Calculated properties

| compound | symmetry | system | functional | remark | cell spin magnetic moment [μ_B] | maximum atom-resolved spin moment [μ_B] |
|---|---|---|---|---|---|---|
| strontium diphosphate (Sr₂P₂O₇) | C2/m | Sn at the P position (SnP), doped with 16.7% tin | DFT (r2SCAN) | - | 1 | 0.792 |
| AgCu₂SnSe₄ | I4̄2m | Mn at the Sn position (MnSn), 1 in every 4 substituted | hybrid DFT (HSE06) | - | 0.342 | 4.167 |
| Ca₄AsS₂Cl | I4/mmm | Si at the As position (SiAs), 1 in every 4 substituted | TASK | - | 1 | 0.250 |
| Mg₂OS | Pmmn | As at the S position (AsS), 1 in every 8 substituted | r2SCAN+D3(BJ)-ATM | - | 1 | 0.391 |
| Mg₃ZnSi₂O₈ | P3̄m1 | Ga at the Si position (GaSi), 1 in every 6 substituted | PBEsol+D3 | - | 0.962 | 0.118 |
| In₃Ga₄P₅As₂ | Cm | neutral Ga-on-As antisite (GaAs) (next to 4 Ga), 42 atoms per supercell | PBEsol+D3 | doubtful: the moment doesn't fit the electron count, so bands are partly filled on this k-mesh | 1.08 | 0.094 |
| chalcopyrite MgSiAs2 | I-42d | V substituting for Mg, 1 in 10 | LAK | - | 3 | 2.498 |
| Cs3KCl4 | Cmmm | neutral Cs vacancy (site 1 of 2), 32-atom cell | r2SCAN+rVV10 | - | 1 | 0.102 |
| CsInF₃ | R3̄ | O at the F position (OF), 1 in every 18 substituted | DFT (r2SCAN) | doubtful | 0.125 | 0.025 |
| Mg₂Al₂S₂Se₃ | - | neutral Al-on-Mg antisite (AlMg) in a sheet, 36 atoms per supercell | DFT (LDA) | doubtful | 0.002 | 0.000 |
| MgCdGe₂P₄ | I4̄ | Ag at the Cd position (AgCd), 1 in every 5 substituted | DFT (PBEsol) | doubtful | 0.230 | 0.025 |
| Nb₅CrCN₅ | Pm | Ta at the Nb position (TaNb) (site 2 of 5), 1 in every 10 substituted | HISS | not the ground state | 6.736 | 3.052 |
| alpha-PbO | P4/nmm | Lu substituting for Pb, 1 in 16 | r2SCAN+rVV10 | - | 1 | 0.053 |
| rock-salt GaN | Fm-3m | Ag substituting for Ga, 1 in 16 | DFT (PBEsol) | doubtful: the moment doesn't fit the electron count, so bands are partly filled on this k-mesh | 1.404 | 0.347 |
| GaAl2BAs4 | R3m | neutral As-on-Al antisite (site 2 of 2), 32-atom cell | PBEsol+D3 | - | 0.000 | 0.000 |
| YInAl2N4 | I-4 | neutral In vacancy, 40-atom cell | DFT (PBEsol) | - | 3 | 0.423 |